Calculated properties

Within BLYP, the (0001) surface of Mg2PdAl (P63/mmc) (12.9 Å film) is found to have a WF of 2.8 eV.
Within r2SCAN, Au substituting for W in WO3 (Pm-3m) (1 in 8) is found to have a substitution energy of 12.4 eV.
Within HSE06, a neutral O interstitial defect (O_{i}) in hexagonal Ir6MoV (P-6m2) (24-atom supercell) is found to have an electronic DOS in a window of about ±0.4 eV centered on the Fermi energy of 0.381 states/eV per atom.
A S-for-Cl substitution (S_{Cl}) (site 3 of 3) in a sheet of Cl3INV (x_S = 5.56%) was studied in LDA (remark: doubtful), where its CBM depth below vacuum equals 6.1 eV.
Within PBEsol, tetragonal Ba2InZn (I4/mmm) is found to have an atomic volume of 34 Å³ per atom.
A neutral missing K atom (VK) (site 1 of 2) in tetragonal K2N4TiW (I-4) (40-atom supercell) was studied in r2SCAN+D3(BJ)-ATM (remark: doubtful: the moment doesn't fit the electron count, so bands are partly filled on this k-mesh), where its computed largest gap near EF equals 2.246 eV and its computed highest occupied to lowest unoccupied eigenvalue gap equals 0.000 eV.
The (101) surface of Hg2SiTe4 (I-42m) (5.6 Å film) was studied in PBEsol, where its CBM depth below vacuum equals 3.8 eV.
A (1 1 0)-oriented surface of tetragonal C3HfTi2 (I4/mmm) (thickness t = 13.3 Å) was studied in HSEsol, where its WF equals 4.5 eV.
Within r2SCAN, triclinic In4Si (P-1) is found to have an enthalpy of formation of 0.2 eV per atom.
Within HSE06, a neutral Ag interstitial in Ag3GaBi3S8 (R-3m) (30-atom cell) is found to have an electronic DOS in a window of about ±0.4 eV centered on the Fermi energy of 0.188 states/eV per atom.
cubic Au3S4Ta (P-43m) was studied in rSCAN, where its computed electronic band gap equals 0.6 eV.
A (1 0 0)-oriented surface of orthorhombic Fe3Ir (Pmmn) (thickness t = 8.0 Å) was studied in PET-OMat-S (machine-learned potential), where its surface energy γ equals 2.2 J/m2.
monoclinic ordered WHf0.5Ti0.5SiGe3 (C2) was studied in PET-OMat-S (machine-learned potential), where its shear modulus (VRH average) equals 93.63 GPa, its modulus of elasticity (Hill average) equals 231.8 GPa, its Γ-point frequency of the computational cell's topmost phonon branch equals 338.9 cm^-1, its mixing energy relative to WTiSiGe3 and WHfSiGe3 in the C2 structure equals -0.356 meV atom⁻¹, its Poisson's ratio (Hill) equals 0.238 and its longitudinal sound speed in the polycrystalline material equals 5.332 km/s.
Within r2SCAN+SOC, a P-for-C substitution (PC) in CaC2-type yttrium dicarbide (1 in every 16 substituted) is found to have a substitution energy of 0.7 eV.
A neutral Co-on-Zr antisite defect (CoZr) (site 1 of 2) in orthorhombic ordered Hf0.25Zr0.75Co (Pmmm) (relative to the pure elements, supercell of 32 atoms) was studied in PET-OMat-S (machine-learned potential), where its E_form equals 0.7 eV.
tetragonal Bi7Hf4Sb (I-42m) was studied in OFR2 (remark: doubtful), where its electronic DOS in a window of about ±0.4 eV centered on the Fermi energy equals 0.352 states/eV per atom.
An ultrathin sheet of rhombohedral vanadium diselenide (R3m) (3-layer stack) was studied in r2SCAN+D3(BJ), where its magnetic moment equals 0.3 Bohr magnetons per atom.
monoclinic Ba3Cu2Si4 (C2/m) was studied in r2SCAN-L (remark: doubtful: it includes the strain energy of another functional's geometry), where its enthalpy of formation equals -0.4 eV per atom.
Within r2SCAN+SOC, a Zr-for-Ti substitution (ZrTi) (next to 3 In, 8 Pd and 3 Ti) in trigonal InPd3Ti2 (P-3m1) (1 in every 12 substituted) is found to have a substitution energy of -0.3 eV.
Within rev-vdW-DF2, an ultrathin sheet of monoclinic HfSSe3Ta (Pm) (layer count 1) is found to have an electronic DOS in a window of about ±0.2 eV centered on the Fermi energy of 0.355 states/eV per atom.
Within SCAN, a Bi-for-Sb substitution (BiSb) in hexagonal GaHf5Sb3 (P6_3/mcm) (1 in every 12 substituted) is found to have an electronic DOS in a window of about ±0.4 eV centered on the Fermi energy of 0.389 states/eV per atom.
Within r2SCAN, a (0001)-oriented surface of rhombohedral Ga4Mn3 (R-3m) (thickness t = 13.0 Å) is found to have an electronic DOS in a window of about ±0.2 eV centered on the Fermi energy of 0.422 states/eV per atom, a spin polarization around the Fermi energy of -16.44 % and a maximum site-projected spin moment of 3.289 Bohr magnetons.
Within PBEsol, orthorhombic Ca2HgO3 (Immm) is found to have an atomic volume of 14 Å³ per atom.
Within HSE06, the (110) surface of Ag2PbBr4 (C2/m) (8.5 Å film) is found to have a CBM depth below vacuum of 3.1 eV.
Within EAM (force field), orthorhombic CoCu2Pt3 (Pmm2) is found to have an atomic volume of 13 Å³ per atom.
hexagonal AuIr2Mg3Y3 (P-62m) was studied in PBEsol, where its enthalpy of formation equals -0.7 eV per atom.
orthorhombic As5P (Aem2) was studied in LDA, where its shear modulus (VRH average) equals 20.71 GPa, its modulus of elasticity (Hill average) equals 53.66 GPa and its Poisson's ratio (Hill) equals 0.296.
The (100) surface of SrCuGa2Al (I-4m2) (4.2 Å film) was studied in PBEsol, where its surface energy γ equals 1.0 J/m2.
Zr substituting for Sc in a sheet of ScSe2 (1 in 12) was studied in HSE06, where its computed largest gap near EF equals 1.441 eV, its computed highest occupied to lowest unoccupied eigenvalue gap equals 1.441 eV, its total magnetic moment per cell equals 1 Bohr magnetons and its maximum site-projected spin moment equals 0.366 Bohr magnetons.
An In-for-Ga substitution (InGa) (next to 4 N) in rhombohedral Ga2NP (R3m) (1 in every 16 substituted) was studied in vdW-DF-cx, where its computed highest occupied to lowest unoccupied eigenvalue gap equals 0.000 eV.
The (100) surface of YAuO (P4/nmm) (3.8 Å film) was studied in r2SCAN+rVV10, where its CBM depth below vacuum equals 3.4 eV.
Within TM, a Pb-for-As substitution (PbAs) (site 2 of 2) in monoclinic ordered NbAs0.25P0.75 (Pm) (1 in every 4 substituted) (remark: doubtful: it includes the strain energy of another functional's geometry) is found to have a substitution energy of 3.6 eV.